First-principles data

Compound; Symmetry; System; Theory; Mean electron mass [m_e]
Zn2SSe; P-4m2; +1.5% biaxial strain in the (110) plane, other dimensions held; GLLB-SC; 0.15